wurtzite GaN [P63mc], Y migration by the vacancy mechanism, path: the lowest for long-range travel within one plane, on Ga's site, paired with a vacancy of Ga, charge -3 by DFT-HSE06 (remark: a rival form or path lies close; not checked against measurements) -> minimum eigenvalue of ΔPij = Pij(saddle) − ⟨Pij(ground state)⟩, averaged over orientations, P being the elastic dipole tensor (positive for expansion) -4.0 eV, intermediate principal component of the activation elastic dipole, saddle point minus orientation-averaged ground state (positive if it expands the crystal) 7.7 eV, largest principal value of the saddle-point elastic dipole tensor relative to the orientationally averaged ground-state dipole tensor (positive for lattice expansion) 12.2 eV